Within r2SCAN+rVV10, the reaction O-H* + O-AlMe(OiPr)* → (O)2Al(OiPr)* + CH4 (later ligand exchange; following O-H* + AlMe2(OiPr) → O-AlMe(OiPr)* + CH4; the grafted Al is bonded to one O and one OH of the surface) on OH-terminated amorphous Ta2O5 (4.7 OH/nm²) (A = 1.27 nm² per surface cell) (remark: one patch of a glass that a learned potential made) is found to have a Bader charge of the reacting H atom at the transition state of 0.50 e, a Bader charge of the reacting Al atom at the transition state of 2.57 e and a Bader charge of the reacting C atom at the transition state of -0.67 e.
the Ru(dmbd)(CO)3* → Ru(CH3C(CH2)C(CH2)CH2)(CO)3* + H* step on a ruthenium(10-15) surface precovered with 5.9 CO per nm² (1.69 nm² cell, dmbd: 2,3-dimethylbutadiene) was studied in harmonic transition-state theory on RPBE//rev-vdW-DF2 (remark: any barrier to entering the layer is left out; may be too fast, as any rise to the separated fragments isn't counted), where its log10 of the reaction probability per collision from the gas (300 °C, if the layer doesn't block it) equals -8.5.
Within r2SCAN, the Si-F complex (substitutional Si and off-center substitutional F on two Mo sites) in cubic Mo (No. 229) (108-site supercell, pair separation 4.64 Å, lattice-site separation 4.46 Å, 1 common host neighbor, F coordinated by 5 Mo) is found to have a change in the relaxation volume on pairing of -0.3 Å³, a largest displacement of a host atom of 0.07 Å, a Bader charge of Si of -0.52 e, a shortest Si-Mo distance of 2.70 Å, a displacement of Si off the lattice site of 0.01 Å and a Bader charge of F of -0.79 e.
silver at a Σ3 (112)[1-10] symmetrical tilt grain boundary in face-centered cubic iridium (Ir-site substitution, solute areal density 2.76 nm⁻²) was studied in PBEsol + Landauer transport (remark: the same calculation in r2SCAN missed its lab check on pure metals' clean boundaries; may not be converged), where its specific resistance added to the clean boundary's equals 0.080 fΩ m², its specific resistance equals 0.642 fΩ m², its mean electron reflection probability equals 56.4 % and its Landauer conductance per area equals 0.8780 ×10¹⁵ S/m².